Simulation summary

We ran r2SCAN shifted to the HSE06 gap on CoAlCr4S8 in F-43m and found that its direct contribution to the absorption coefficient at 589 nm is 31 per μm and its theoretical maximum power conversion efficiency of a 0.5 μm thick solar cell from direct absorption is 31.0 %.

We ran r2SCAN+U shifted to the HSE06 gap on Ba2 Mo1 O6 Sc1 in P4₂/mnm, #136 and found that its direct contribution to the absorption coefficient at 589 nm is 7.8 per μm and its theoretical maximum power conversion efficiency of a 0.5 μm thick solar cell from direct absorption is 10.9 %.

When In1 O6 Ra2 Sb1 in Fm-3m, #225 is calculated with r2SCAN shifted to the HSE06 gap, the direct contribution to the absorption coefficient at 589 nm is 0.00 per μm and the theoretical maximum power conversion efficiency of a 0.5 μm thick solar cell from direct absorption is 10.6 %.

When S4 Se4 Si1 V4 in F-43m, #216 is calculated with r2SCAN shifted to the HSE06 gap, the direct contribution to the absorption coefficient at 589 nm is 14 per μm and the theoretical maximum power conversion efficiency of a 0.5 μm thick solar cell from direct absorption is 29.1 %.

When H6 Ir1 K2 in Fm-3m, #225 is calculated with r2SCAN shifted to the HSE06 gap, the direct contribution to the absorption coefficient at 589 nm is 0.00 per μm and the theoretical maximum power conversion efficiency of a 0.5 μm thick solar cell from direct absorption is 9.0 %.

We ran r2SCAN shifted to the HSE06 gap on Ho1 N1 in Fm-3m, #225 and found that its direct contribution to the absorption coefficient at 589 nm is 20 per μm and its theoretical maximum power conversion efficiency of a 0.5 μm thick solar cell from direct absorption is 18.9 %.

When Po4 Ta1 Tl3 in I-43m, #217 is calculated with r2SCAN+rVV10 shifted to the HSE06 gap, the direct contribution to the absorption coefficient at 589 nm is 16 per μm and the theoretical maximum power conversion efficiency of a 0.5 μm thick solar cell from direct absorption is 21.4 %.

When O6 Sr2 V1 W1 in Fm-3m, #225 is calculated with r2SCAN+U shifted to the HSE06 gap, the direct contribution to the absorption coefficient at 589 nm is 56 per μm and the theoretical maximum power conversion efficiency of a 0.5 μm thick solar cell from direct absorption is 16.3 %.

We ran r2SCAN+U shifted to the HSE06 gap on Li3Mn4PaO12 in Im-3 and found that its direct contribution to the absorption coefficient at 589 nm is 0.00 per μm and its theoretical maximum power conversion efficiency of a 0.5 μm thick solar cell from direct absorption is 15.6 %.

We ran r2SCAN+rVV10 shifted to the HSE06 gap on Bi1 Cs1 Rb2 in Fm-3m, #225 and found that its direct contribution to the absorption coefficient at 589 nm is 20 per μm and its theoretical maximum power conversion efficiency of a 0.5 μm thick solar cell from direct absorption is 26.0 %.

When MgV4S8 in F-43m is calculated with r2SCAN shifted to the HSE06 gap, the direct contribution to the absorption coefficient at 589 nm is 32 per μm and the theoretical maximum power conversion efficiency of a 0.5 μm thick solar cell from direct absorption is 29.7 %.

We ran r2SCAN shifted to the HSE06 gap on Fr1 N2 V1 in Fd-3m, #227 and found that its direct contribution to the absorption coefficient at 589 nm is 44 per μm and its theoretical maximum power conversion efficiency of a 0.5 μm thick solar cell from direct absorption is 31.9 %.

When Cu2 Mg1 O4 in Fd-3m, #227 is calculated with r2SCAN shifted to the HSE06 gap, the direct contribution to the absorption coefficient at 589 nm is 0.00 per μm and the theoretical maximum power conversion efficiency of a 0.5 μm thick solar cell from direct absorption is 10.2 %.

We ran r2SCAN+U+rVV10 shifted to the HSE06 gap on Br6 Cs2 Hg1 Mn1 in Fm-3m, #225 and found that its direct contribution to the absorption coefficient at 589 nm is 0.97 per μm and its theoretical maximum power conversion efficiency of a 0.5 μm thick solar cell from direct absorption is 8.5 %.

We ran r2SCAN shifted to the HSE06 gap on NbCoRuSn in F-43m and found that its direct contribution to the absorption coefficient at 589 nm is 33 per μm and its theoretical maximum power conversion efficiency of a 0.5 μm thick solar cell from direct absorption is 7.6 %.

We ran r2SCAN shifted to the HSE06 gap on CoSbTe in P213 and found that its direct contribution to the absorption coefficient at 589 nm is 49 per μm and its theoretical maximum power conversion efficiency of a 0.5 μm thick solar cell from direct absorption is 26.5 %.